3C-silicon carbide (F$\bar{4}$3m) by DFT-r2SCAN → calculated electronic band gap 1.72 eV [measured: band gap = 2.2 eV (β (cubic, diamond-type))]
Sr$_2$NbO$_4$ (I4/mmm), -1% strain applied along the [110] axis by OFR2 → atomic volume 14.4 Å³ per atom